Compound & System & Functional & Remark & Result \\
\hline
amorphous ternary oxide containing gallium and zinc in a mole ratio of 5 to 1 & O atom (bonded to 3 Ga; 2.60 Å from the defect) at an O vacancy holding one H (charge +1; as H on metal; the missing O was bonded to 2 Ga and 1 Zn; nearest metals Ga at 1.9 Å, Ga at 2.0 Å, Ga at 3.2 Å, Ga at 3.3 Å and Zn at 3.5 Å) & r²SCAN & such values missed their lab check; a learned potential made the glass & ¹⁷O quadrupolar coupling constant C_Q 5.80 MHz; EFG asymmetry parameter η 0.31 \\
amorphous indium gallium zinc oxide with an atomic ratio of In:Ga:Zn = 2:2:1 & O atom (bonded to 1 In and 2 Ga; 2.71 Å from the defect) at interstitial H (charge -1; as H on metal; nearest metals Zn at 1.8 Å, In at 1.8 Å, Ga at 2.5 Å, Ga at 3.1 Å and In at 3.2 Å) & HSE06 on r2SCAN geometries & such values missed their lab check; a learned potential made the glass; usually not the lowest form at this charge & ¹⁷O quadrupolar coupling constant C_Q 5.59 MHz \\
amorphous InGaZnO4 & O atom (bonded to 1 In and 2 Ga at 1.88 to 2.21 Å), defect-free, quenched sample 2 & HSE06 on r2SCAN geometries & such values missed their lab check; a learned potential made the glass & ¹⁷O quadrupolar coupling constant C_Q 3.30 MHz \\
amorphous ternary oxide containing indium and gallium in a mole ratio of 1 to 2 & O atom (bonded to 2 In and 1 Ga; 3.00 Å from the defect) at interstitial H (charge -1; as a hydroxyl; nearest metals In at 2.4 Å, In at 2.7 Å, In at 2.7 Å, In at 2.8 Å and In at 3.0 Å) & LAK on r2SCAN geometries & such values missed their lab check; a learned potential made the glass; it may ionize in a larger cell; metals trap two of the electrons, and in HSE06 such forms are almost never as stable as charge +1; includes a lasting rearrangement of the glass & ¹⁷O quadrupolar coupling constant C_Q 4.62 MHz \\
amorphous indium gallium zinc oxide with an atomic ratio of In:Ga:Zn = 2:1:1 & O atom (bonded to 1 Ga and 2 Zn; 3.35 Å from the defect) at an O vacancy (charge 0; the missing O was bonded to 3 In and 1 Zn; nearest metals Zn at 1.7 Å, In at 1.8 Å, In at 2.2 Å, In at 2.6 Å and Zn at 3.5 Å) & r²SCAN & such values missed their lab check; a learned potential made the glass; the sign means little, as η is near 1 & ¹⁷O quadrupolar coupling constant C_Q 3.78 MHz; EFG asymmetry parameter η 1 \\
amorphous In-Ga-Zn oxide (In:Ga:Zn = 3:1:2) & O atom (bonded to 2 In and 1 Zn; 3.02 Å from the defect) at an O vacancy holding two H (charge 0; as two H on metals; the missing O was bonded to 2 In and 1 Ga; nearest metals Ga at 1.8 Å, In at 2.1 Å, In at 2.4 Å, Ga at 3.4 Å and Zn at 3.5 Å) & LAK on r2SCAN geometries & such values missed their lab check; a learned potential made the glass & ¹⁷O quadrupolar coupling constant C_Q 4.76 MHz \\
am-In2O3 & O atom (bonded to 4 In at 2.14 to 2.34 Å), no defects, quench #4 & HSE06 on r2SCAN geometries & such values missed their lab check; a learned potential made the glass & ¹⁷O quadrupolar coupling constant C_Q 2.32 MHz \\
amorphous In-Ga-Zn oxide (In:Ga:Zn = 1:2:1) & O atom (bonded to 1 In, 2 Ga and 1 Zn; 3.13 Å from the defect) at an O vacancy (charge 0; the missing O was bonded to 1 In, 2 Ga and 1 Zn; nearest metals Ga at 1.6 Å, In at 1.7 Å, Ga at 2.5 Å, Zn at 2.6 Å and In at 3.8 Å) & r²SCAN & such values missed their lab check; a learned potential made the glass & ¹⁷O quadrupolar coupling constant C_Q 1.97 MHz; EFG asymmetry parameter η 0.64 \\
amorphous indium gallium zinc oxide with an atomic ratio of In:Ga:Zn = 2:3:1 & O atom (bonded to 2 In and 1 Ga; 3.77 Å from the defect) at an O vacancy holding two H (charge 0; as two H on metals; the missing O was bonded to 2 In, 1 Ga and 1 Zn; nearest metals In at 1.8 Å, Ga at 2.1 Å, Zn at 2.4 Å, In at 2.4 Å and In at 3.4 Å) & r²SCAN & such values missed their lab check; a learned potential made the glass & ¹⁷O quadrupolar coupling constant C_Q 5.40 MHz; EFG asymmetry parameter η 0.42 \\
amorphous indium gallium zinc oxide with an atomic ratio of In:Ga:Zn = 3:2:1 & O atom (bonded to 2 In and 2 Zn at 1.95 to 2.26 Å), no defects, quench #1 & r²SCAN & such values missed their lab check; a learned potential made the glass; the sign means little, as η is near 1 & ¹⁷O quadrupolar coupling constant C_Q -1.00 MHz; EFG asymmetry parameter η 0.97 \\
amorphous In-Ga-Zn oxide (In:Ga:Zn = 2:1:2) & O atom (bonded to 3 In and 1 Zn; 2.83 Å from the defect) at an O vacancy (charge 0; the missing O was bonded to 2 In and 2 Zn; nearest metals Zn at 1.8 Å, In at 1.9 Å, Zn at 2.2 Å, In at 2.5 Å and In at 2.9 Å) & HSE06 on r2SCAN geometries & such values missed their lab check; a learned potential made the glass; it may ionize in a larger cell & ¹⁷O quadrupolar coupling constant C_Q -1.86 MHz \\
amorphous In-Ga-Zn oxide (In:Ga:Zn = 3:1:1) & O atom (bonded to 1 In and 2 Ga; 2.50 Å from the defect) at an O vacancy holding two H (charge 0; as two H on metals; the missing O was bonded to 3 In and 1 Ga; nearest metals Ga at 1.8 Å, In at 2.3 Å, In at 2.7 Å, In at 2.7 Å and In at 3.4 Å) & r²SCAN & such values missed their lab check; a learned potential made the glass & ¹⁷O quadrupolar coupling constant C_Q 5.42 MHz; EFG asymmetry parameter η 0.28 \\
amorphous indium gallium zinc oxide with an atomic ratio of In:Ga:Zn = 1:3:2 & O atom (bonded to 2 In and 1 Ga at 1.84 to 2.11 Å), no defects, quench #2 & HSE06 on r2SCAN geometries & such values missed their lab check; a learned potential made the glass & ¹⁷O quadrupolar coupling constant C_Q 5.49 MHz \\
amorphous In-Ga-Zn oxide (In:Ga:Zn = 5:1:6) & O atom (bonded to 2 In and 2 Zn at 1.90 to 2.24 Å), defect-free, quenched sample 4 & r²SCAN & such values missed their lab check; a learned potential made the glass & ¹⁷O quadrupolar coupling constant C_Q 3.94 MHz; EFG asymmetry parameter η 0.79 \\
amorphous ternary oxide containing indium and zinc in a mole ratio of 1 to 3 & O atom (bonded to 1 In and 3 Zn; to 1 In and 4 Zn without the defect; 3.90 Å from the defect) at interstitial H (charge -1; as H on metal; nearest metals Zn at 1.6 Å, Zn at 1.9 Å, In at 2.7 Å, Zn at 2.9 Å and Zn at 2.9 Å) & HSE06 on r2SCAN geometries & such values missed their lab check; a learned potential made the glass; usually not the lowest form at this charge; includes a lasting rearrangement of the glass & ¹⁷O quadrupolar coupling constant C_Q 2.87 MHz \\